Computed values

We ran GGA-PBEsol on Si on Sc's site paired with one Sc vacancy in ScSi in Cmcm (remark: the same calculation in r2SCAN missed its lab check on diffusion in compounds; its lowest form is 2 × Sc vacancy plus Si interstitial; a lower path may exist) and found that its migration barrier along the b axis relative to the lowest metastable state on the path is 1.92 eV, its transition-state energy for migration along the b axis, referenced to the unreconstructed defect is 1.98 eV, its migration barrier along c is 1.76 eV, its activation enthalpy for diffusion parallel to c, ΔHf + ΔHm, at stoichiometry and 300 °C is 6.44 eV, its diffusion barrier along [001] with the lowest metastable state along the pathway as the energy zero is 1.69 eV and its transition-state energy for migration along the c axis, referenced to the unreconstructed defect is 1.76 eV.

We ran GGA-PBEsol on the Nb adatom on the Si-terminated C40 NbSi2(10-11) surface (non-reconstructed surface) (remark: the same calculation in r2SCAN missed its lab check on pure metals' adatoms; its lowest form is Nb on Si's site plus Si adatom; a lower path may exist; may depend on the cell's size; may not be converged with the cell's size; uses lower magnetic states in which it wasn't relaxed; another, rearranged cut of this plane is lower; this ideal face wouldn't be stable in equilibrium) and found that its migration energy barrier Em across [010] with respect to the path's lowest metastable configuration is 2.02 eV and its relative saddle energy (path ⊥ [010], unreconstructed defect taken as zero) is 1.68 eV.

We ran r2SCAN meta-GGA on a molybdenum interstitial (Mo_i) in Al5Mo in R-3c, no. 167 (remark: this method missed its lab check on diffusion in compounds; its lowest form is Mo on Al's site plus Al interstitial; a lower path may exist) and found that its diffusion barrier along [001] with the lowest metastable state along the pathway as the energy zero is 1.05 eV and its transition-state energy for migration along the c axis, referenced to the unreconstructed defect is 0.54 eV.

When the Si vacancy on Ni-terminated δ-Ni2Si(100) (bulk-truncated surface, most stable termination) is calculated with r2SCAN meta-GGA (remark: this method missed its lab check on pure metals' adatoms; its lowest form is Ni vacancy plus Ni on Si's site; a lower path may exist; uses lower magnetic states in which it wasn't relaxed), the migration energy barrier Em across [010] with respect to the path's lowest metastable configuration is 2.37 eV.

We ran RPBE on an adsorbed vanadium atom on the Si/V-terminated (0001) facet of VSi2 in the C40 structure (non-reconstructed surface) (remark: the same calculation in r2SCAN missed its lab check on pure metals' adatoms; its lowest form is V on Si's site plus Si adatom; a lower path may exist; uses lower magnetic states in which it wasn't relaxed; this ideal face wouldn't be stable in equilibrium; the path runs obliquely to this direction) and found that its migration barrier counted from the lowest metastable state on its path (along the faster of two perpendicular surface axes) is 1.71 eV and its saddle-point energy relative to the unreconstructed defect (along the faster of two perpendicular surface axes) is 0.65 eV.

We ran RPBE on Cu–vacancy pair on the Al sublattice in AlCu3 in Pmmn, no. 59 (axes labelled so that a is shorter than b) (remark: the same calculation in r2SCAN missed its lab check on diffusion in compounds; its lowest form is Cu vacancy plus 2 × Cu on Al's site) and found that its migration barrier along the b axis relative to the lowest metastable state on the path is 0.72 eV and its transition-state energy for migration along the b axis, referenced to the unreconstructed defect is 0.70 eV.

When Al vacancy in Al3Ni in Pnma is calculated with RPBE (remark: the same calculation in r2SCAN missed its lab check on diffusion in compounds), the diffusion barrier along [001] with the lowest metastable state along the pathway as the energy zero is 0.30 eV.